crystal	space group	case	theory	remark	substitution energy [eV]
rhombohedral Sn2Si5C6Ge	#160	N incorporated on the C sublattice (site 4 of 6), site fraction 1/18	PET-OMat-S (machine-learned potential)	-	0.08
InGa7TeSe7	P3m1	Sb substituting for Se (site 3 of 7), 1 in 21	r2SCAN+D4	-	1.96
Pd2NiAg3Sn2	Pm	Au substituting for Pd (site 2 of 2), 1 in 8	r²SCAN	-	0.54
stannite Cu2HgSnSe4	#121	Si incorporated on the Sn sublattice, site fraction 1/5	HSE	doubtful: it includes the strain energy of another functional's geometry	-0.16
B11 TiAu	#129	Cd incorporated on the Au sublattice, site fraction 1/16	PET-OMat-S (machine-learned potential)	-	0.81
PdCu3N	Pm-3m	S substituting for N, 1 in 8	rev-vdW-DF2	doubtful: it includes the strain energy of another functional's geometry	1.09
Ni5GaSe8	I-4m2	P substituting for Se (next to 1 Ga and 3 Ni), 1 in 16	SCAN+rVV10	doubtful: it includes the strain energy of another functional's geometry	0.25
tetragonal Y2RuIr3Si4	#115	Sn incorporated on the Si sublattice (site 2 of 3), site fraction 1/16	LDA	doubtful: it includes the strain energy of another functional's geometry	1.83